At the DD-r2SCAN level, the indium-zinc pair (In_Ga–Zn_Ga) in wurtzite GaN (No. 186) (M_tot = 1 μ_B at q = 0, M_tot = 0 μ_B at q = -1) (remark: from an extrapolated curve; such barriers missed their lab check, and real ones can be far lower) shows a classical activation energy for hole capture at charge -1, from the CC diagram of 0.08 eV and a Marcus barrier for hole capture in charge state -1 of 0.01 eV.
According to DD-r2SCAN, a missing hafnium atom (V_Hf) in HfZrO4 (No. 7) (spin magnetic moments of 0 and 1 μB in charge states -2 and -3, respectively, metastable in charge state -3) (remark: a lower electronic state was found; one charge is never the lowest (negative U); one vibration describes it poorly; from an extrapolated curve; such barriers missed their lab check, and real ones can be far lower) has a classical barrier to electron trapping by the defect in charge state -2, from configuration-coordinate curves of 0.05 eV and a nonradiative electron capture barrier in the Marcus approximation, charge state -2 before capture of 0.00 eV.
At the hybrid DFT (HSE06) level, a beryllium-on-silicon substitution (Be_Si) in zinc-blende SiC (M_tot = 1 μ_B at q = -1, M_tot = 0 μ_B at q = -2) (remark: such barriers missed their lab check, and real ones can be far lower) shows a classical barrier to electron trapping by the defect in charge state -1, from configuration-coordinate curves of 0.02 eV, a nonradiative electron capture barrier in the Marcus approximation, charge state -1 before capture of 0.05 eV and a Marcus barrier for hole capture in charge state -2 of 0.13 eV.